compound	symmetry	system	method	remark	result
Zr6CN3	R3, rhombohedral	-	DFT (r2SCAN)	-	density of states within about 0.4 eV of the Fermi level 0.523 states/eV per atom
CrFe2Al	Fm-3m, cubic	V_Cr⁰ center, 32-atom supercell	DFT-PBEsol	doubtful	density of states within about 0.4 eV of the Fermi level 0.898 states/eV per atom
ZrV2	I41/amd, tetragonal	Hf_Zr center, doped with 25% hafnium and biaxially strained by -1.2% in the (001) plane	SCAN	-	density of states within about 0.4 eV of the Fermi level 1.807 states/eV per atom
Si5C4Ge	Cm	-	rev-vdW-DF2	-	density of states within about 0.4 eV of the Fermi level 0.094 states/eV per atom
IrAl3	Pm-3m, cubic	-	DFT-PBE	-	density of states within about 0.4 eV of the Fermi level 0.284 states/eV per atom
Hf2CO	R-3m, rhombohedral	S_C center, 14.3% S-doped	DFT (r2SCAN)	-	density of states within about 0.4 eV of the Fermi level 0.310 states/eV per atom
Cd4Se3Te	P4/mmm	Sb substituting for Te, 1 in 4	DFT (r2SCAN)	-	density of states within about 0.4 eV of the Fermi level 0.269 states/eV per atom
A15 V3Co	-	Ni_Co center, 1-in-8 replacement	DFT (LDA)	-	density of states within about 0.4 eV of the Fermi level 1.067 states/eV per atom
LuPtIn	P-62m, hexagonal	-	DFT (r2SCAN)	-	density of states within about 0.4 eV of the Fermi level 0.535 states/eV per atom
VNbS4	P-6m2	-	DFT (LDA)	-	density of states within about 0.4 eV of the Fermi level 0.722 states/eV per atom; largest spin moment on one atom 0.000 μB
TiNbCN	P-6m2	Mn substituting for Ti (next to 5 N), 16.7% Mn	DFT (r2SCAN)	-	density of states within about 0.4 eV of the Fermi level 0.456 states/eV per atom; spin polarisation near the Fermi level -2.54 %; largest spin moment on one atom 3.122 μB
NbN	Amm2, orthorhombic	Ta_Nb center, doped with 12.5% tantalum and biaxially strained by -1.2% in the (10-10) plane	WC	-	density of states within about 0.4 eV of the Fermi level 0.127 states/eV per atom